At the r2SCAN+rVV10 level, CuTe (copper monotelluride) in P4/nmm shows a G-modulus of 15 GPa and a Young's modulus E of 40 GPa.
According to r2SCAN, Ca$_2$HgGe in Fm$\bar{3}$m has a bulk modulus of 45 GPa.
At the r2SCAN level, Rb$_4$CaO$_3$ in Cc shows a D$_{calc}$ of 3.99 g/cm3, a signed distance to the hull of all other phases (positive above) of 63 meV/atom and a cohesive energy of the solid of 3.24 eV/atom.
According to r2SCAN, TlIn$_8$Pb$_2$ in I4/mmm has a net spin moment of 0.0 μB/atom.